DFT results

FeNi<sub>5</sub> in Cmmm, orthorhombic, uniaxial strain ε = +4.5% along [001] by PET-OMat-S (machine-learned potential) -> energy relative to the unstrained cell 11.36 meV/atom, uniaxial stress, positive in tension 7.702 GPa
SnCd<sub>3</sub>STe<sub>3</sub> in P3m1, trigonal, +1.6% equibiaxial strain in (11-20), other strain components zero by DFT-r2SCAN -> energy relative to the unstrained cell 3.563 meV/atom, mean in-plane stress, positive in tension 1.173 GPa
InGeP in P3m1, trigonal, +1.5% equibiaxial strain in (0001), other strain components zero by DFT-r2SCAN -> energy relative to the unstrained cell 5.105 meV/atom, mean in-plane stress, positive in tension 2.256 GPa
Sr<sub>3</sub>Ga<sub>2</sub>Cu<sub>2</sub>O<sub>5</sub>Se<sub>2</sub> in I4/mmm, tetragonal, uniaxial strain ε = +1% along [100] by DFT-r2SCAN -> energy relative to the unstrained cell 0.484 meV/atom, uniaxial stress, positive in tension 1.098 GPa
Cs2SnGeI6 in R3m, +1% uniaxial strain along [11-20] by DFT-PBEsol -> energy relative to the unstrained cell 0.256 meV/atom, uniaxial stress, positive in tension 0.201 GPa
Ag<sub>2</sub>SiSeTe<sub>2</sub> in Cmc2<sub>1</sub>, orthorhombic, +1.6% equibiaxial strain in (100), other strain components zero by PET-OMat-S+D3(BJ) (machine-learned potential) -> energy relative to the unstrained cell 4.167 meV/atom, mean in-plane stress, positive in tension 1.489 GPa
Hf<sub>3</sub>PtSe<sub>8</sub> in P-3m1, trigonal, -4.5% isotropic strain within the (0001) plane by r²SCAN+D3(BJ) -> energy relative to the unstrained cell 53.60 meV/atom, mean in-plane stress, positive in tension -8.204 GPa
MgCdZn<sub>2</sub>O<sub>4</sub> in R3m, rhombohedral, +2% [0001] uniaxial strain, lateral dimensions fixed by DFT-r2SCAN -> energy relative to the unstrained cell 3.612 meV/atom, uniaxial stress, positive in tension 4.623 GPa
Co3PtCu4 in P2/m, +1.6% biaxial strain in the (001) plane, other dimensions held by PET-OMat-S (machine-learned potential) -> energy relative to the unstrained cell 6.516 meV/atom, mean in-plane stress, positive in tension 5.194 GPa
Ti<sub>2</sub>Sn<sub>3</sub>S<sub>5</sub>Se<sub>5</sub> in Cm, monoclinic, +4.5% isotropic strain within the (001) plane by PET-OMat-S+D3(BJ) (machine-learned potential) -> energy relative to the unstrained cell 30.58 meV/atom, mean in-plane stress, positive in tension 4.667 GPa
CaOF in C2/m, monoclinic, +1.2% isotropic strain within the (001) plane by SevenNet-0 (machine-learned potential) -> energy relative to the unstrained cell 1.387 meV/atom, mean in-plane stress, positive in tension 1.359 GPa
ScAl<sub>4</sub>N<sub>5</sub> in Immm, orthorhombic, -2.4% isotropic strain within the (001) plane by DFT-r2SCAN (remark: doubtful: two programs disagree under PBEsol) -> energy relative to the unstrained cell 21.78 meV/atom
HfZrV<sub>6</sub>Ge<sub>4</sub> in Amm2, orthorhombic, +1.2% isotropic strain within the (001) plane by MACE-MPA-0 (machine-learned potential) -> energy relative to the unstrained cell 2.777 meV/atom, mean in-plane stress, positive in tension 2.246 GPa
wurtzite-derived BeSiN<sub>2</sub>, uniaxial strain ε = -1.6% along [010] by DFT-r2SCAN -> energy relative to the unstrained cell 3.232 meV/atom, uniaxial stress, positive in tension -7.521 GPa
InAlO<sub>3</sub> in R3c, rhombohedral, -1% isotropic strain within the (10-10) plane by MACE-MPA-0+D3(BJ) (machine-learned potential) -> energy relative to the unstrained cell 1.932 meV/atom, mean in-plane stress, positive in tension -3.027 GPa
double perovskite Sr<sub>2</sub>AlNbO<sub>6</sub>, +2.25% isotropic strain within the (111) plane by DFT-r2SCAN -> energy relative to the unstrained cell 14.31 meV/atom, mean in-plane stress, positive in tension 8.354 GPa
vacancy-ordered double perovskite K<sub>2</sub>OsBr<sub>6</sub>, uniaxial strain ε = +2% along [111] by MACE-MPA-0 (machine-learned potential) -> energy relative to the unstrained cell 0.548 meV/atom, uniaxial stress, positive in tension 0.252 GPa
CdI2-type SiS<sub>2</sub>, [0001]–[11-20] shear strain: +6.75% by r²SCAN+D3(BJ) -> energy relative to the unstrained cell 2.677 meV/atom, shear stress 0.688 GPa
NiPtAg<sub>4</sub>Cu<sub>10</sub> in Pm, monoclinic, +3% [001] uniaxial strain, lateral dimensions fixed by SevenNet-l3i5 (machine-learned potential) -> energy relative to the unstrained cell 7.265 meV/atom, uniaxial stress, positive in tension 5.399 GPa
C17H15NO4 in P1, +2% biaxial strain in the (001) plane, other dimensions held by PET-MAD-S 1.6+D3(BJ) (machine-learned potential) -> energy relative to the unstrained cell 0.538 meV/atom, mean in-plane stress, positive in tension 0.427 GPa
Ta5VCr2 in I4/mmm, +4.5% biaxial strain in the (110) plane, other dimensions held by DFT-HSE06 -> energy relative to the unstrained cell 83.22 meV/atom, mean in-plane stress, positive in tension 17.36 GPa
C<sub>16</sub>H<sub>4</sub>Cl<sub>4</sub>N<sub>4</sub> in P-1, triclinic, +0.5% isotropic strain within the (010) plane by r²SCAN+D3(BJ)-ATM -> energy relative to the unstrained cell 0.015 meV/atom, mean in-plane stress, positive in tension 0.042 GPa
ScTe<sub>2</sub> in Immm, orthorhombic, uniaxial strain ε = +1.5% along [010] by DFT-PBEsol (remark: doubtful) -> energy relative to the unstrained cell 2.199 meV/atom
RhSn<sub>2</sub> in Cmce, orthorhombic, uniaxial strain ε = -1% along [100] by HSE12 -> energy relative to the unstrained cell 1.158 meV/atom, uniaxial stress, positive in tension -1.603 GPa
In<sub>4</sub>AlAs<sub>5</sub> in Cm, monoclinic, +1.5% isotropic strain within the (100) plane by DFT-r2SCAN -> energy relative to the unstrained cell 4.355 meV/atom, mean in-plane stress, positive in tension 1.701 GPa
NaAgZnSnS<sub>4</sub> in I-4, tetragonal, +3% equibiaxial strain in (100), other strain components zero by PET-OMAD-S (machine-learned potential) -> energy relative to the unstrained cell 13.21 meV/atom, mean in-plane stress, positive in tension 2.850 GPa
Si<sub>2</sub>CGe in Cmm2, orthorhombic, uniaxial strain ε = +1% along [001] by MACE-MPA-0 (machine-learned potential) -> energy relative to the unstrained cell 0.233 meV/atom, uniaxial stress, positive in tension 0.481 GPa
Ti<sub>4</sub>InAs<sub>3</sub> in P6<sub>3</sub>/mmc, hexagonal, +3% isotropic strain within the (11-20) plane by PET-OMat-S (machine-learned potential) -> energy relative to the unstrained cell 13.08 meV/atom, mean in-plane stress, positive in tension 3.811 GPa
Hf<sub>2</sub>CN<sub>4</sub> in P-3m1, trigonal, +1% isotropic strain within the (0001) plane by PET-OMat-S+D3(BJ) (machine-learned potential) -> energy relative to the unstrained cell 2.582 meV/atom, mean in-plane stress, positive in tension 3.322 GPa
Cs<sub>4</sub>CdZnGe<sub>2</sub> in C2/m, monoclinic, +3% isotropic strain within the (001) plane by PET-OMAD-S (machine-learned potential) -> energy relative to the unstrained cell 4.949 meV/atom, mean in-plane stress, positive in tension 0.625 GPa
FeSbTe in P21/c, +2.25% uniaxial strain along [100], other dimensions held by PET-OMAD-S (machine-learned potential) -> energy relative to the unstrained cell 6.177 meV/atom, uniaxial stress, positive in tension 4.322 GPa
Ti<sub>8</sub>Ge in I4/mmm, tetragonal, uniaxial strain ε = -1% along [110] by MACE-MPA-0 (machine-learned potential) (remark: doubtful: it relaxed to a cell whose proportions differ from the given one's by over 8%) -> energy relative to the unstrained cell 0.321 meV/atom, uniaxial stress, positive in tension -0.590 GPa